| Crystal | Space group | Method | Result |
|---|---|---|---|
| KCaI3 | Cmcm | DD-r²SCANH with spin-orbit coupling | DD-r2SCANH minimum direct gap minus fundamental gap 0.15 eV |
| orthorhombic LuSBr | Pmmn, #59 | r²SCAN+rVV10 | formation energy from the elements -2.23 eV per atom |